Computed values

MoW2GeSi5 [No. 8] / DFT-r2SCAN / ΔEf -0.28 eV per atom
Ga5AlP2As4 [R3], neutral Al-on-Ga antisite (next to 4 As), 24-atom cell, from the pure elements / DFT (LDA) (remark: doubtful: it includes the strain energy of another functional's geometry) / E_f -0.30 eV
(100) Ni2FeMn surface [No. 119], 3.6 Å slab / DFT-PBE / D(E) averaged from about 0.2 eV below to about 0.2 eV above EF 1.036 states/eV per atom / spin polarization near the Fermi level -66.28 % / largest atomic spin magnetic moment 3.894 μ_B
YB6 (yttrium hexaboride) [No. 221], (111) facet, 9.5 Å slab / DFT-PBE / D(E) averaged from about 0.2 eV below to about 0.2 eV above EF 0.079 states/eV per atom
Cd2GeSiO6 [No. 14] / DFT-r2SCAN / CBM effective mass 0.25 mₑ
GaTa4Se8 [F-43m], neutral Ga-on-Se antisite (3-fold site), 26-atom cell, from the pure elements / DFT-PBEsol / E_f 2.85 eV
ZnCaRbCsBr6 [No. 216] / DFT-PBE / bulk modulus B0 23 GPa
FeBi2LaO6 [No. 146], neutral iron on the bismuth site (Fe(Bi)) (site 1 of 2), vs. pure elements, 30 atoms/cell / DFT-PBE (remark: doubtful: it includes the strain energy of another functional's geometry) / E_f -0.04 eV
scheelite-type barium tungsten oxide [No. 88] / HSE06@PBE / computed band gap 6.44 eV
NbTi4N5 [No. 12], oxygen replacing nitrogen (O(N)) (next to 2 Nb and 4 Ti), on 1 of 15 sublattice sites / DFT-PBEsol / unit-cell parameter a 9.980 Å / lattice constant b 2.995 Å / length of lattice vector c 7.371 Å / doped-site bond distance d_avg, averaged over the 6 nearest neighbours 2.225 Å / volume change per atom 0.308 %
CrTiO4 [No. 31] / DFT-r2SCAN (remark: doubtful: it includes the strain energy of another functional's geometry) / ΔEf -2.67 eV per atom
Al2O3 (aluminum(III) oxide), slab model of the (100) surface, around 12 angstroms thick, outermost aluminum swapped out for gallium / HSE06@PBE / ionization potential (IP) 8.48 eV